At the r2SCAN+rVV10 shifted to the HSE06 gap level, In2PaI4Cl2 (space group C2/m) shows a refractive index n for 589 nm light polarised at 22° to the c axis of 2.08, a real part of the refractive index for E ∥ b at 589 nm of 2.16 and a n(589 nm) at 14° from the a axis of 2.16.